Computed values

[DFT-r2SCAN] Ca2Pt2Sn in C2/m, Ge(Sn) defect, 1 in 6: electronic density of states near the Fermi level (within about 0.4 eV) = 0.422 states/eV per atom
[DFT-PBEsol] Fe2CoNi2(10-11) surface in R-3m, 6.4 Å film: γ_surf = 2.77 J m-2
[HSE12] AgHg2BSe4 in I-4: calculated minimum direct band gap = 0.908 eV, directionally averaged hole effective mass (harmonic mean) = 0.194 mₑ
[DFT-HSE06] Fe5Ir(110) surface in P4/mmm, 7.9 Å film: calculated energy band gap = 0.00 eV
[EAM (force field)] FePtCu2(100) surface in I-4m2, 5.5 Å film: γ_surf = 2.14 J m-2
[PET-MAD-S 1.6 (machine-learned potential)] Pd5Ag2 in C2/c: atomic volume = 15.6 Å³/atom
[HSE12] Tl2GeF6 in P-3m1: calculated minimum direct band gap = 6.348 eV
[DFT-r2SCAN] AgSn2Se3(010) surface in Immm, 5.7 Å film: mean nearest-neighbour distance = 2.733 Å, vertical distance between the film's topmost and bottommost nuclei = 3.676 Å, shortest interatomic distance = 2.687 Å
[SevenNet-l3i5 (machine-learned potential)] Hf2Mn3Ga in P63/mmc: frequency of the lowest Γ-point optical mode (negative values denote imaginary frequencies) = 49.42 1/cm
[DFT-PBEsol] Mn2Cr3FeO8 in R-3m, neutral Fe(Mn) defect, 28-atom cell, from the pure elements: defect formation enthalpy ΔHf = 0.71 eV
[DFT-PBEsol] PbCd3S3Se in Cm, neutral V(Pb) defect (next to 2 S and 2 Se), 32-atom cell: calculated ε(lowest unoccupied) − ε(highest occupied) = 0.000 eV
[DFT-HSE06] U2Ni2In in P4/mbm: electronic density of states near the Fermi level (within about 0.2 eV) = 0.535 states/eV per atom, degree of spin polarisation around EF = 26.09 %, largest atomic spin magnetic moment = 1.927 Bohr magnetons
[DFT-HSE06] Hf5ZrVN7 in R3m, O substituting for N (site 6 of 7), 4.76% O: total spin moment per cell = 7.167 Bohr magnetons, largest atomic spin magnetic moment = 2.077 Bohr magnetons
[DFT-r2SCAN] MgIn2Ga in I-4m2: electronic density of states near the Fermi level (within about 0.2 eV) = 0.355 states/eV per atom, mean magnitude of the group velocity on the Fermi surface = 13.12 10⁵ m/s
[DFT-HSE06] ordered Ba0.5Ca0.5Te2(100) surface in P4/nbm, 10.3 Å film: mean nearest-neighbour distance = 2.979 Å, vertical distance between the film's topmost and bottommost nuclei = 9.124 Å, shortest interatomic distance = 2.765 Å
[DFT-r2SCAN] KCd2Zn2As3(11-20) surface in R-3m, 8.4 Å film: IP = 4.25 eV
[DFT-PBEsol] AsTe2 in C2/m: formation energy = 0.05 eV atom⁻¹
[PBEsol+DMFT] WMo2CrN4 in P3m1, C(N) defect (site 5 of 8), 12.5% C: max. long-lived d moment (PM state) = 0.469 Bohr magnetons, largest instantaneous d-electron local moment = 1.981 Bohr magnetons
[DFT-PBEsol] HfSiC2 in P3m1: calculated largest energy gap near the Fermi level = 0.666 eV, calculated ε(lowest unoccupied) − ε(highest occupied) = 0.666 eV
[DFT-PBEsol] TiTa2Te4 in C2/m: formation energy = -0.45 eV atom⁻¹
[DFT-PBEsol] Pb2SSe in I41/amd, (110) surface, 4.2 Å film: conduction band minimum below the vacuum level = 3.19 eV
[DFT-PBEsol] In2GeSTe2 in I4mm, Br(S) defect, 1 in 5: substitution energy E_sub = -0.28 eV
[DFT-PBEsol] Co2GaGe(110) surface in Fm-3m, 4.0 Å film: calculated energy band gap = 0.00 eV
[DFT-r2SCAN] SrAu2SnS4(010) surface in I222, 19.0 Å film: γ_surf = 0.38 J m-2
[GW (G₀W₀@r2SCAN)] Mg2GeO4 (magnesium orthogermanate) in Imma: calculated largest energy gap near the Fermi level = 5.662 eV, calculated ε(lowest unoccupied) − ε(highest occupied) = 5.662 eV [lab value: Mg2GeO4 (spinel, Fd-3m): optical gap 5.1 eV (film, spectroscopic ellipsometry)]
[r2SCAN+rVV10] Pd4Zn2GaSn in P4/mmm, Al substituting for Zn (14-fold site), 1 in 8: electronic density of states near the Fermi level (within about 0.4 eV) = 0.348 states/eV per atom
[DFT-HSE06] PtAg in Pmmn: electronic density of states near the Fermi level (within about 0.4 eV) = 0.328 states/eV per atom
[DFT-PBEsol] NaYO2 (sodium yttrium oxide) in C2/c, neutral V(Na) defect (site 2 of 2), 32-atom cell, from the pure elements: defect formation enthalpy ΔHf = 3.94 eV
[DFT-HSE06] Hf5Si3 in P6_3/mcm, Co(Si) defect, 1 in 12: substitution energy E_sub = 2.83 eV
[PET-OMat-S (machine-learned potential)] ordered TaWS0.5Se3.5 in Pm, neutral Cu(i) defect, 24-atom cell, from the pure elements (remark: doubtful: it includes the strain energy of another functional's geometry): defect formation enthalpy ΔHf = 0.35 eV
[DFT-r2SCAN] Fe2IrAl3(110) surface in P4/mmm, 8.2 Å film (remark: doubtful: it includes the strain energy of another functional's geometry): γ_surf = 1.90 J m-2
[DFT-PBEsol] ordered InTe0.5S0.5(110) surface in Pmn2_1, 12.5 Å film: γ_surf = 0.15 J m-2